Calculated properties

At the DFT-r2SCAN level, Rb2Pd3US6 (space group Fmmm) shows a DOS effective mass m_d* of the conduction band of 2.2 mₑ, a N_c at 300 K of 8e+19 cm⁻³, a splitting between the lowest CB and the next like-spin CB of 0.12 eV, a separation between E_c↑ and E_c↓ of 0.38 eV, a hole effective mass m_h* of 3.1 mₑ and a density-of-states mass m_d* for holes of 1.6 mₑ.
According to DFT-HSE06, C28H36S2 (space group P-1) has a calculated energy gap of 3.37 eV.